{"compound": "SrEuAsI", "space_group": "#160", "method": "WC", "net magnetic moment μ [μB per atom]": 1.75}
{"compound": "pyrophanite (TiMnO3)", "space_group": "#148", "method": "PW91", "net magnetic moment μ [μB per atom]": 0.00}
{"compound": "RuPbSe4", "space_group": "#65", "method": "PBE", "net magnetic moment μ [μB per atom]": 0.00}
{"compound": "FeCrO4", "system": "sheet", "method": "PBE+U", "net magnetic moment μ [μB per atom]": 1.00}
{"compound": "SnNiRhMn", "space_group": "#216", "method": "PBE", "net magnetic moment μ [μB per atom]": 1.06, "lab value": "SnNiRhMn (L2_1 Heusler, Fm-3m): saturation moment per atom 1.01 μB"}
{"compound": "NiCoFe2", "space_group": "#47", "system": "+3% biaxial strain parallel to (100)", "method": "LAK", "net magnetic moment μ [μB per atom]": 2.06}
{"compound": "Ni4CoMn3", "space_group": "#65", "system": "+1.6% biaxial strain parallel to (001), zero out-of-plane strain", "method": "PBE", "remark": "doubtful", "net magnetic moment μ [μB per atom]": 1.85}
{"compound": "HfCrN2", "space_group": "#123", "method": "HSE06", "net magnetic moment μ [μB per atom]": 0.74}
{"compound": "CoAl", "space_group": "#12", "method": "PBEsol", "net magnetic moment μ [μB per atom]": 0.21}
{"compound": "CrHf2N3", "space_group": "#12", "system": "chemically ordered, Immm", "method": "PBE", "net magnetic moment μ [μB per atom]": 0.36}
{"compound": "VHf3O8", "space_group": "#115", "system": "under 6 GPa pressure", "method": "r2SCAN", "net magnetic moment μ [μB per atom]": 0.08}
{"compound": "spinel Rh2CoO4", "method": "PBE", "net magnetic moment μ [μB per atom]": 0.43}
{"compound": "Mn2OSe", "space_group": "#115", "system": "-1% biaxial strain parallel to (001)", "method": "rVV10+U", "net magnetic moment μ [μB per atom]": 0.00}
{"compound": "ordered Cs0.5K1.5MnF6", "space_group": "#115", "method": "PBE+U", "net magnetic moment μ [μB per atom]": 0.33}
{"compound": "NiCo3Fe4", "space_group": "#65", "system": "-1.5% biaxial strain parallel to (001), zero out-of-plane strain", "method": "PBEsol", "net magnetic moment μ [μB per atom]": 2.06}
{"compound": "CoFe6Mn", "space_group": "#123", "system": "-1.5% biaxial strain parallel to (001)", "method": "PBE", "net magnetic moment μ [μB per atom]": 2.02}
{"compound": "NbVO4", "space_group": "#65", "system": "-0.8% biaxial strain parallel to (001)", "method": "PBEsol", "net magnetic moment μ [μB per atom]": 0.30}
{"compound": "VSeTe", "system": "two-dimensional crystal", "method": "LDA", "net magnetic moment μ [μB per atom]": 0.23}
{"compound": "MoVN2", "space_group": "#123", "method": "PBE", "net magnetic moment μ [μB per atom]": 0.13}
{"compound": "MnAgNa3O3", "space_group": "#9", "method": "r2SCAN", "net magnetic moment μ [μB per atom]": 0.00}
{"compound": "FeV11B8", "space_group": "#10", "method": "PBE", "net magnetic moment μ [μB per atom]": 0.07}
{"compound": "ReMnS4", "space_group": "#10", "method": "RPBE", "net magnetic moment μ [μB per atom]": 0.14}
{"compound": "rhombohedral FeBiO3", "method": "revPBE", "remark": "not the ground state", "net magnetic moment μ [μB per atom]": 0.78, "lab value": "FeBiO3 (perovskite): saturation moment per atom 0.01 μB (in a saturating field, 5 K, weak ferromagnetism of canted antiferromagnet, epitaxial film, SQUID magnetometry)"}
{"compound": "VZr2HfS8", "space_group": "#156", "method": "LAK", "net magnetic moment μ [μB per atom]": 0.08}